Calculated properties

GeS2 in the amorphous state, reaction Ge-S + HBr → Ge-Br + H-S of one molecule with one Ge-S bond, lowest identified by screening such bonds by r2SCAN+rVV10 (remark: this method missed its lab check on reaction energies; a learned potential made the glass; the attacked bond doesn't fully break) => reaction energy (from the free gas and the empty glass, negative if favourable) -1.09 eV
dissociation of adsorbed AlH3(N(CH3)3) into adsorbed AlH3 and adsorbed N(CH3)3 on Al-terminated Ni2Al3(10-11) by RPBE//rev-vdW-DF2 (remark: this method puts whole depositions too far uphill) => reaction energy (each species adsorbed separately) 0.14 eV
surface dissociation step CH3I* + * → CH3* + I* on Co/Si-terminated CoSi2(110) by rev-vdW-DF2 (remark: not checked against measurements) => reaction energy (each species adsorbed separately) -1.18 eV
the reaction HCHO* → CH2* + O* on Ru(0001) precovered with 1.3 PhEt per nm², 1.59 nm² cell, PhEt: ethylbenzene by r2SCAN+rVV10//rev-vdW-DF2 (remark: not checked against measurements) => reaction energy (each species adsorbed separately) -1.15 eV
surface reaction OCHCH2CO_ads → OCCH2CO_ads + H_ads on single-crystal Ir(100) by optB88-vdW//rev-vdW-DF2 (remark: not checked against measurements) => reaction energy (each species adsorbed separately) -0.49 eV
reaction Si3H8* + Cl* → SiH3SiH2SiH2* + HCl* on Si-terminated tetragonal WSi2(112) precovered with 8.0 Cl per nm², simulation cell of 1.24 nm² in the surface plane by rev-vdW-DF2 (remark: not checked against measurements; the surface itself rearranges; the layer rearranges into a lower form than its reference; the layer has a lower arrangement that the search missed; may include a further rebuilding of the surface) => reaction energy (each species adsorbed separately) 0.92 eV
otherwise clean germanium (001)-(2×1) surface, reaction Al(CH3)2* → AlCH3* + CH3* (decomposition of an adsorbed fragment; the group's CH3 moves to a surface Ge atom that is three or more bonds from its site, and its Al atom bonds to a surface Ge atom that is two bonds from its site) at the two atoms of one dimer (Ge-Al(CH3)2 and Ge-CH3), 2.56 nm² slab cell by RPBE//r2SCAN+rVV10 (remark: not checked against measurements; a state with two lone dangling bonds may have a lower, spin-polarized form) => reaction energy 0.21 eV
otherwise H-covered Si(001)-2×1 with rebonded SB steps, reaction SiH2CH3* + H* → SiH2* + CH4(g) (elimination from an adsorbed fragment; the group's CH3 leaves with the other site's H) at two neighbouring rebonded atoms at a step's foot (Si-SiH2CH3 and Si-H), 4.73 nm² cell by RPBE//r2SCAN+rVV10 (remark: not checked against measurements) => reaction energy (to the separated products, at the best site found) 0.63 eV
reaction Hf(CH3O)(MeCp)(CH3)* → Hf(CH3O)(MeCp)* + CH3* on Hf/N-terminated HfN(100) by r2SCAN+rVV10//rev-vdW-DF2 (remark: this method puts whole depositions too far uphill) => reaction energy (each species adsorbed separately) 0.13 eV
AlClI–Cl bond-breaking step AlCl2I* → AlClI* + Cl* on Al-terminated D023-ZrAl3(110) by rev-vdW-DF2 (remark: this method puts whole depositions too far uphill) => reaction energy (each species adsorbed separately) -0.06 eV
reaction SiC(CH3)(CHC(CH3)(O))(O)* → acac* + Si* on Rh(100), acac: acetylacetonate by optB88-vdW//rev-vdW-DF2 (remark: not checked against measurements) => reaction energy (each species adsorbed separately) -1.47 eV
OH-covered wurtzite ZnO(0001) with 5.6 bridging OH groups per nm², reaction OH* + EtOH → OEt* + H2O (surface group's replacement), 1.08 nm² slab cell by r2SCAN+rVV10 (remark: not checked against measurements; the polar slab has an unscreened field; the product isn't quite the equation's) => reaction energy (from the separated reactants to the separated products) -0.12 eV, reaction energy (from the separated reactants to the adsorbed products, before desorption) -1.22 eV, desorption energy of the gaseous product 1.10 eV
borosilicate glass with four B to 15 Si (modelled as Si30B8O72), reaction B-O + HCl → B-Cl + H-O of one molecule with one B-O bond, at one 1.36 Å bond picked as typical, with the attacked B bonded to 3 O, and the leaving O to 1 B and 1 Si at an angle of 143° to the bond by rev-vdW-DF2 on r2SCAN+rVV10 geometries (remark: the same calculation in r2SCAN+rVV10 missed its lab check on reaction energies; the glass is a bond-switching model) => reaction energy (from the free gas and the empty glass, negative if favourable) 0.67 eV
bare monoclinic ZrO2(-111), etch step *OH + *OH → *O + H2O(g) (H2O forming from OH and a neighbouring OH; once the site has reacted with 2 HF), 1.33 nm² cell by RPBE//r2SCAN+rVV10 (remark: not checked against measurements; other bonds change too; the initial surface may have a lower form) => reaction energy (to the separated products, at the best site found) 0.74 eV
the reaction CH3CH(CH2)CH3* → CH3C(CH2)CH3* + H* on Al-terminated NiAl(100) by optB88-vdW//rev-vdW-DF2 (remark: not checked against measurements) => reaction energy (each species adsorbed separately) -0.36 eV
reaction vtms* → Si(CH3)3* + CH2CH* on Al/Cu-terminated η2-CuAl(001) (axes b < c < a), vtms: vinyltrimethylsilane, SiC5H12 by optB88-vdW//rev-vdW-DF2 (remark: not checked against measurements) => reaction energy (each species adsorbed separately) 0.61 eV
SiH3Cl* → SiH3* + Cl* on Ni/Si-terminated NiSi(111) with 1.7 preadsorbed CH2CHCH2 per nm², simulation cell of 1.16 nm² in the surface plane by optB88-vdW//rev-vdW-DF2 (remark: not checked against measurements) => reaction energy (each species adsorbed separately) -1.36 eV
H transfer from HCOOH* to dmap*, giving Hdmap* and HCOO*, on Cu(111), Hdmap: 1-dimethylamino-2-propanol, dmap: 1-dimethylamino-2-propoxide by rev-vdW-DF2 (remark: not checked against measurements) => reaction energy (each species adsorbed separately) -0.07 eV
bond-breaking step Al(C2H5)2I* → Al(C2H5)I* + C2H5* on the Al/Cu-terminated (101) slab of θ-CuAl2 by r2SCAN+rVV10//rev-vdW-DF2 (remark: this method puts whole depositions too far uphill; a bond is so stretched that an adsorbate may be little more than its pieces) => reaction energy (each species adsorbed separately) 0.04 eV
OH-terminated α-cristobalite SiO2(101) with 4.9 OH nm⁻² as single silanols, reaction O-InMe2* + H → O-InMe* + CH4 (ligand's removal by a hydrogen atom; following O-H* + InMe3 → O-InMe2* + CH4; the grafted In is bonded to one O and one OH of the surface), periodic cell with a 1.63 nm² cross section by r2SCAN+rVV10 (remark: not checked against measurements) => reaction energy (from the separated reactants to the separated products) -1.88 eV, reaction energy (from the separated reactants to the adsorbed products, before desorption) -2.05 eV, desorption energy of the gaseous product 0.17 eV
step HfCl4* + SiH3* → HfCl3* + SiH3Cl* on the Si-terminated (210) facet of HfSi (axes b < c < a) by rev-vdW-DF2 (remark: this method puts whole depositions too far uphill) => reaction energy (each species adsorbed separately) 0.50 eV
reaction C2* → 2 C* on Al/Co-terminated CoAl(110) precovered with 14.3 Al per nm², simulation cell of 0.91 nm² in the surface plane by RPBE//rev-vdW-DF2 (remark: not checked against measurements; an adsorbed state may be short-lived; the surface itself rearranges) => reaction energy (each species adsorbed separately) -0.49 eV
α-AlF3(01-12) (CN = 5 site), ligand transfer F* + CCl4 → Cl* + CFCl3, which hands Cl to a top Al atom (originally bonded to 5 F), lateral cell area of 1.92 nm² by HSE06-D3(BJ)//r2SCAN+rVV10 (remark: not checked against measurements; the ligand ends on another atom) => reaction energy (from the separated reactants to the separated products) 0.07 eV, desorption energy of the gaseous product 0.05 eV
step TaCl* → Ta* + Cl* on the Si-terminated TaSi2(10-12) surface with a Cl precoverage of 5.2 nm⁻², simulation cell of 1.53 nm² in the surface plane by optB88-vdW//rev-vdW-DF2 (remark: this method puts whole depositions too far uphill; the layer rearranges into a higher form than its reference, and a lower one may exist; the surface itself rearranges) => reaction energy (each species adsorbed separately) 1.45 eV